First-principles data

CH3C(CH)OH adsorbate on Ir(111) / rev-vdW-DF2 (remark: some starts fell apart, so it may be short-lived) / shortest adsorbate-to-substrate C–Ir bond distance 2.02 angstrom / shortest adsorbate-to-substrate O–Ir bond distance 2.25 angstrom / max. C-H bond length (adsorbate) 1.11 angstrom / max. C-C bond length (adsorbate) 1.50 angstrom / intramolecular C–O bond length of the adsorbed species 1.45 angstrom / intramolecular O–H bond length of the adsorbed species 0.98 angstrom